At the r²SCAN level, a defect pair of a hafnium dopant on an yttrium site and interstitial oxygen (Hf_Y–O_i) in cubic yttrium(III) oxide (Ia-3, #206) (C1 geometry, q = +1) shows a length of the defect's O-O bond of 1.480 Å and a total spin moment m_spin of 0 μB.